Formula  Case  Theory  Remark  Result
disordered fcc Cu0.5Pd0.5 alloy  -  r²SCAN  -  lattice constant a 3.763 Å; mean Cu-Cu bond length 2.628 Å; mean Cu-Pd bond length 2.652 Å; mean Pd-Pd bond length 2.717 Å
polar orthorhombic (Pca21) ZrO2 with Gd on 6.25% of the cation sites, Ce on 3.12% of the cation sites and compensating vacancies on 1.56% of the O sites  stress-free, one quasi-random Zr29Gd2CeO63 cell  r²SCAN  not checked against measurements  lattice constant a 5.306 Å; lattice constant b 5.106 Å; lattice constant c 5.142 Å